Computed values

When a free-standing (001) film of 6 cation layers cut from polar orthorhombic (Pca21) HfO2 (polar axis c, 1×2 cell, with 3 × (F⁻ added on the positive face and O replaced by F on the negative face) per 52 Å² cell) is calculated with r2SCAN+rVV10 (remark: not checked against measurements; includes the effect of the field from its faces' net charge; it may have no barrier to the lower form; only metastable), the excess stress per surface in the direction of the 5.01 Å cell edge (positive values tensile) is 1.79 N/m, the surface excess stress per side of the slab, at right angles to the 5.01 Å cell axis (negative if compressive) is 0.85 N/m and the unsigned excess shear stress τ per film face along the cell's 5.01 Å side is 1.78 N/m.